Computed values

Compound, Space group, Theory, Remark, Result
HfTaCN, "R3m, rhombohedral", "phonons alone in r2SCAN, at 300 K", -, electron mean free path λ at room temperature (r2SCAN) 4.0 nm
NbGaGe, "Cmcm, orthorhombic", r²SCAN, -, magnetic moment per atom 0.00 μB per atom
Cu2SeS, P-6m2, vdW-DF3-opt2, -, magnetic moment per atom 0.00 μB per atom
PdPb₂, "Fm-3m, cubic", "r2SCAN, for the best-conducting or the mean polarisation", above a zero of ε1 at 4.10 eV that is too damped to count, lowest plasmon resonance energy (max-conductivity or avg. polarization) 12.17 eV
RbPt₂S₃, "R-3m, rhombohedral", r²SCAN, -, calculated band gap 1.45 eV
Li₃AuTe₂, "Ibam, orthorhombic", HSE, -, magnetic moment per atom 0.00 μB per atom
Rb₃TlF₆, "I4/mmm, tetragonal", r²SCAN, -, enthalpy of formation -2.55 eV/atom
K₂TlTe₆, "Imm2, orthorhombic", "r2SCAN+rVV10, from the optical spectrum", -, ħω_p (Drude) 3.96 eV
TmCd₃, "Cmcm, orthorhombic", "PBEsol, quasi-harmonic to first order", -, "mean linear CTE (300–1000 K, PBEsol) 17.8 10⁻⁶/K; PBEsol coefficient of linear thermal expansion (CLTE) at room temperature, averaged over the three axes 17.5 10⁻⁶/K; PBEsol Grüneisen parameter γ at room temperature 1.90"
RbBa₂Ge₂Cl, "Cmmm, orthorhombic", r²SCAN, -, volume per atom 35.3 Å³/atom
Mg₅TaO₃N₃, "C2/m, monoclinic", r2SCAN+rVV10, -, volume per atom 9.8 Å³/atom
LuRhIr₂B₂, "Cmmm, orthorhombic", r2SCAN+rVV10, -, "largest principal value of the plasma frequency tensor 6.42 eV; plasma frequency anisotropy (ωp,max − ωp,min) 3.45 eV"